Calculated properties

Within r2SCAN+rVV10 shifted to the HSE06 gap, Cs2CuBr2Cl2 [No. 64] is found to have a calculated offset of the absorption onset above the band gap of 0.25 eV, a direct optical absorption onset E_onset at 10 μm⁻¹ of 2.78 eV, a direct absorption coefficient at 589 nm of 0.00 per μm and an ideal PCE at 0.5 μm absorber thickness (direct transitions only) of 6.9 %.